Calculated properties

crystal & symmetry & case & functional & remark & result \\
\hline
FrNa$_{2}$SbS$_{4}$ & I-42m & - & PBEsol & - & B$_{0}$ 21 GPa \\
Y$_{4}$AlGa$_{3}$O$_{12}$ & P-1 & - & SCAN & doubtful: it includes the strain energy of another functional's geometry & formation energy from the elements -3.23 eV/atom \\
Ag2CuTiS4 & I-42m & - & r2SCAN & doubtful: the average over energy may be far from the value at the Fermi level itself, and can even change the other way & D(E) averaged from about 0.4 eV below to about 0.4 eV above E$_{F}$ 0.541 states/eV per atom \\
MoNiAu2 & P4mm & - & PBEsol & - & formation energy from the elements 0.04 eV/atom \\
Au2InSn & Pmmn & (100) surface, 6.4 Å film & HSE06 & - & computed band-gap energy 0.00 eV \\
TaNb6 & I4/mmm & (100) surface, 6.5 Å film & r2SCAN & doubtful: the cells may differ in a second way, such as a distortion that only some of them made, so their differences needn't come from the stated change & D(E) averaged from about 0.2 eV below to about 0.2 eV above E$_{F}$ 1.198 states/eV per atom \\
Ca$_{4}$MgAg$_{5}$ & P4/mmm & Mg-site Sn, 1 in 4 & r2SCAN & - & unit-cell parameter a 3.626 Å; unit-cell parameter c 18.06 Å; avg. dopant–NN distance (8 neighbors) 3.030 Å; volumetric strain based on volume per atom 0.433 % \\
MgCdZn$_{2}$O$_{4}$ & Pmm2 & Zn-site Al, 1 in 8 & r2SCAN & - & unit-cell parameter a 3.281 Å; b-axis lattice constant 6.660 Å; unit-cell parameter c 4.656 Å; avg. dopant–NN distance (4 neighbors) 1.794 Å; volumetric strain based on volume per atom -0.385 % \\
CaIrAl4Si2 & P4/mmm & Sr substituting for Ca, 1 in 4 & r²SCAN+SOC & - & D(E) averaged from about 0.4 eV below to about 0.4 eV above E$_{F}$ 0.206 states/eV per atom \\
Hg$_{2}$Zn$_{2}$SeTe$_{3}$ & Pm & Se-site Cl (site 1 of 2), 1 in 4 & r2SCAN & doubtful & energy of substitution 0.12 eV \\
LaPd2Sn2 & C2/m & (010) surface, 10.2 Å film & r²SCAN+SOC & - & D(E) averaged from about 0.2 eV below to about 0.2 eV above E$_{F}$ 0.559 states/eV per atom \\
KAsSeO$_{6}$(11-20) surface & P312 & 9.7 Å film & HSE12s & - & CBM depth below vacuum 4.17 eV \\